Simulation summary

- amorphous InGaZnO4 with 6.9 OH groups/nm², surface O atom (bonded to Ga and In, and to Ga of the adsorbate; 0.4 Å below the adsorbate-free surface's top heavy atom) beside the adsorbed product of the step O-GaMe2* + H2O → O-GaMe(OH)* + CH4 (earlier: GaMe3 binds at O-H and loses Me as CH4), 0.86 nm⁻² coverage: r²SCAN+rVV10 (remark: one small patch, and a learned potential made the glass; the surface is metastable, as it has a lower form; the product may have lower forms) bond length O-Ga 1.96 Å, bond length O-In 2.08 Å, bond length O-Ga (to the adsorbate) 1.87 Å